First-principles data

a vacuum-separated Hf0.5Zr0.5O2 (001) slab containing 6 cation planes and constructed from the non-centrosymmetric orthorhombic structure (space group Pca2_1) (polar axis c, Hf and Zr in alternate planes, 1×2 cell, with 3 × (F⁻ added on the positive face and O replaced by F on the negative face) per 53 Å² cell) was studied in LDA on r2SCAN+rVV10 geometries (remark: not checked against measurements; it may have no barrier to the lower form; only metastable), where its vacuum level offset ΔE_vac (positive polar face minus negative polar face) equals -0.17 eV.